First-principles data

Crystal	Space group	Case	Functional	Remark	Surface energy γ [J m⁻²]
Ag2 Cu1 Sb1 Te4	I-42m	(1 0 0) surface, 12.4 Å film	DFT-HSE06	doubtful: it includes the strain energy of another functional's geometry	0.4
Al3 Nb1 Ni2	P4/mmm	(1 1 0) surface, 6.0 Å film	TM	doubtful: it includes the strain energy of another functional's geometry	2.2
rutile-type ruthenium oxide	-	(1 1 0) surface, 6.3 Å film	DFT-PBEsol	-	1.3
dititanium carbide	Pnma	(1 0 0) surface, 14.9 Å film	DFT-HSE06	doubtful: it includes the strain energy of another functional's geometry	2.9
Au1 O2 Rh1	P63/mmc	(10-10) surface, 5.3 Å film	DFT-r2SCAN	-	1.2
Al4 Ba3	Immm	(1 0 0) surface, 11.4 Å film	DFT-HSE06	doubtful: it includes the strain energy of another functional's geometry	0.7
ZrTa2N	P4/nmm	(100) surface, 8.2 Å film	DFT-r2SCAN	-	2.7
Cr4 Mo1	I4/m	(1 1 0) surface, 9.1 Å film	DFT (LDA)	-	3.9
Ca1 N1 Ni1 P1	P4/nmm	(1 0 0) surface, 5.4 Å film	DFT (LDA)	doubtful: it includes the strain energy of another functional's geometry	1.5
Ag1 Ba1 Mg1	P4/nmm	(1 0 0) surface, 11.7 Å film	DFT-PBEsol	-	0.6
Ag2 S5 Sr2 Zr1	C2/m	(0 1 0) surface, 3.9 Å film	optB88-vdW	-	0.6
Ir5 Sc4 Ti1	P4/mmm	(1 1 0) surface, 8.7 Å film	DFT-HSE06	doubtful: it includes the strain energy of another functional's geometry	2.2